Calculated properties

Mn2Ge (space group P63/mmc); DFT (r2SCAN); states at the Fermi level per eV per atom of its element (Mn 3d) 0.44; states at the Fermi level per eV per atom of its element (Ge 4s) 0.027; states at the Fermi level per eV per atom of its element (Ge 4p) 0.20